Calculated properties

Sb(0001) bonded to LiGaO2(100) | r2SCAN+rVV10 (remark: this method failed a lab check: a work of adhesion's change between two substrates) | reversible work per unit area to separate the interface into two free surfaces: 0.28 J/m2 | work of adhesion (lesser of the work of separation and twice the metal surface energy): 0.28 J/m2 | equilibrium contact angle: 93 deg
P42/nmc HfO2(100) on P3121 GeO2(10-11) | r2SCAN+rVV10 | work per unit area to separate the interface into two free surfaces: 1.68 J/m2
R3c BiFeO3(11-20) on P42/mnm SnO2(100) | r2SCAN+rVV10 | work per unit area to separate the interface into two free surfaces: 2.18 J/m2 | dipole potential step across the interface: -2.33 eV
Zn2SnO4(001) [spinel (100)]/SnF3(100) interface | r2SCAN+rVV10 | work per unit area to separate the interface into two free surfaces: 0.99 J/m2 | dipole potential step across the interface: -0.79 eV
fcc Co(100)/Bi2SiO5(100) interface | r2SCAN+rVV10 (remark: this method failed a lab check: work of separation) | work per unit area to separate the interface into two free surfaces: 1.79 J/m2
AlN(10-10)/CuAlS2(101) interface | r2SCAN+rVV10 | work per unit area to separate the interface into two free surfaces: 1.61 J/m2 | dipole potential step across the interface: -1.35 eV
tetragonal YSi2(001)/NbAs(001) interface | r2SCAN+rVV10 (remark: the work of separation and contact potential missed their lab checks) | work per unit area to separate the interface into two free surfaces: 1.74 J/m2 | V_CPD: 0.09 eV
AlF3(0001)/Nb2O5(100) interface | r2SCAN+rVV10 | work per unit area to separate the interface into two free surfaces: 1.17 J/m2 | dipole potential step across the interface: 2.46 eV
RbCaF3(100)/SiO2(001) (P41212) interface | r2SCAN+rVV10 | work per unit area to separate the interface into two free surfaces: 0.59 J/m2 | dipole potential step across the interface: -1.70 eV
CuGaS2(110)/rhombohedral GeTe(11-20) interface | r2SCAN+rVV10 | work per unit area to separate the interface into two free surfaces: 0.46 J/m2
BeO(11-20)/Bi12GeO20(100) interface | r2SCAN+rVV10 | work per unit area to separate the interface into two free surfaces: 1.02 J/m2 | dipole potential step across the interface: 1.87 eV
Immm CsS(010) on Fd-3m Si(111) | r2SCAN+rVV10 | work per unit area to separate the interface into two free surfaces: 0.71 J/m2 | dipole potential step across the interface: -2.06 eV
CuZn(110) on Mo2C(101) (ζ-Fe2N structure) | r2SCAN+rVV10 | reversible work per unit area to separate the interface into two free surfaces: 2.86 J/m2 | work of adhesion (lesser of the work of separation and twice the metal surface energy): 2.86 J/m2 | equilibrium contact angle: 39 deg
trigonal GeO2(10-10)/Rb2HgO2(110) interface | r2SCAN+rVV10 | work per unit area to separate the interface into two free surfaces: 1.34 J/m2 | dipole potential step across the interface: 3.28 eV
tetragonal HfO2(101)/BiPO4(10-10) interface | r2SCAN+rVV10 | work per unit area to separate the interface into two free surfaces: 1.52 J/m2 | dipole potential step across the interface: -0.53 eV
PbSe(100)/SiC2N4(100) interface | r2SCAN+rVV10 | work per unit area to separate the interface into two free surfaces: 0.16 J/m2 | closest atomic contact across the interface: 3.21 Å | dipole potential step across the interface: 0.26 eV
Pm-3m SrMg(110) on P3121 GeO2(10-11) | r2SCAN+rVV10 (remark: this method failed a lab check: work of separation) | work per unit area to separate the interface into two free surfaces: 2.62 J/m2
HfSiS(001)/Bi4Si3O12(100) interface | r2SCAN+rVV10 (remark: this method failed a lab check: work of separation) | work per unit area to separate the interface into two free surfaces: 0.70 J/m2
CuSe2(010)/Al6Ge5(10-11) interface | r2SCAN+rVV10 (remark: this method failed a lab check: work of separation) | work per unit area to separate the interface into two free surfaces: 1.75 J/m2
Co2Al9(101)/tetragonal ZrO2(101) interface | r2SCAN+rVV10 (remark: this method failed a lab check: work of separation) | work per unit area to separate the interface into two free surfaces: 1.29 J/m2
TaAs(001)/GeS(100) interface | r2SCAN+rVV10 (remark: this method failed a lab check: work of separation) | work per unit area to separate the interface into two free surfaces: 0.70 J/m2
I41md NbP(001) on Pnnm FeSe2(010) | r2SCAN+rVV10 (remark: this method failed a lab check: work of separation) | work per unit area to separate the interface into two free surfaces: 1.21 J/m2
Os(0001) on TiO2(110) (rutile structure) | r2SCAN+rVV10 (remark: this method failed a lab check: a work of adhesion's change between two substrates) | reversible work per unit area to separate the interface into two free surfaces: 1.01 J/m2 | work of adhesion (lesser of the work of separation and twice the metal surface energy): 1.01 J/m2 | equilibrium contact angle: 136 deg
InGaSb2(100) [zincblende (110)]/cubic C(110) interface | r2SCAN+rVV10 | work per unit area to separate the interface into two free surfaces: 2.31 J/m2 | dipole potential step across the interface: -1.81 eV
Tc(10-10)/ZnGa2O4(100) interface | r2SCAN+rVV10 (remark: this method failed a lab check: work of separation) | work per unit area to separate the interface into two free surfaces: 2.20 J/m2
Pd3S(001)/AlGaN2(100) [wurtzite (11-20)] interface | r2SCAN+rVV10 (remark: this method failed a lab check: work of separation) | work per unit area to separate the interface into two free surfaces: 1.38 J/m2
Ti3InN(110)/LaSb5O12(10-14) interface | r2SCAN+rVV10 (remark: this method failed a lab check: work of separation) | work per unit area to separate the interface into two free surfaces: 4.55 J/m2
Ba3Nb2O8(0001)/InF3(01-12) interface | r2SCAN+rVV10 | work per unit area to separate the interface into two free surfaces: 0.56 J/m2 | closest atomic contact across the interface: 2.09 Å | dipole potential step across the interface: -2.38 eV
Hf(10-11)/trigonal GeO2(10-10) interface | r2SCAN+rVV10 (remark: this method failed a lab check: work of separation) | work per unit area to separate the interface into two free surfaces: 4.09 J/m2
P4/nmm LaOBr(001) on P-62m CaAgP(10-10) | r2SCAN+rVV10 | work per unit area to separate the interface into two free surfaces: 0.52 J/m2 | closest atomic contact across the interface: 2.82 Å | dipole potential step across the interface: 0.16 eV
Ba2ZrO4(001)/Y2Ge2O7(001) interface | r2SCAN+rVV10 | work per unit area to separate the interface into two free surfaces: 1.16 J/m2 | closest atomic contact across the interface: 1.74 Å | dipole potential step across the interface: -3.12 eV
Si(111)/Cu2MgSiSe4(010) interface | r2SCAN+rVV10 | work per unit area to separate the interface into two free surfaces: 1.11 J/m2 | dipole potential step across the interface: 0.40 eV